Calculated properties

1. the gas-phase reaction TiCl4(thf) → TiCl4 + THF, thf: tetrahydrofuran: a collision-limit estimate on ωB97M-V//PBE0-D3(BJ) (remark: not checked against measurements) log10 of the upper limit to the high-pressure-limit rate constant (s⁻¹) at 200 °C 12.0, log10 of the upper limit to the high-pressure-limit rate constant (s⁻¹) at 300 °C 13.0
2. gas-phase reaction MgCpMe → MgCp + Me: a collision-limit estimate on CCSD(T)//PBE0-D3(BJ) (remark: not checked against measurements) log10 of the upper limit to the high-pressure-limit rate constant (s⁻¹) at 200 °C -12.1, log10 of the upper limit to the high-pressure-limit rate constant (s⁻¹) at 300 °C -6.9, log10 of the upper limit to the high-pressure-limit rate constant (s⁻¹) at 400 °C -3.2
3. gas-phase reaction SiCl3(NHMe) → SiCl3 + NHMe: a collision-limit estimate on ωB97M(2)//PBE0-D3(BJ) (remark: not checked against measurements) log10 of the upper limit to the high-pressure-limit rate constant (s⁻¹) at 200 °C -29.8, log10 of the upper limit to the high-pressure-limit rate constant (s⁻¹) at 300 °C -21.3, log10 of the upper limit to the high-pressure-limit rate constant (s⁻¹) at 400 °C -15.3
4. gas-phase reaction Mo(O)H4 → Mo(O)H3 + H: a collision-limit estimate on PBE0-D3(BJ) (remark: not checked against measurements; a structure keeps a stray imaginary mode) log10 of the upper limit to the high-pressure-limit rate constant (s⁻¹) at 200 °C -10.4, log10 of the upper limit to the high-pressure-limit rate constant (s⁻¹) at 300 °C -5.5, log10 of the upper limit to the high-pressure-limit rate constant (s⁻¹) at 400 °C -2.1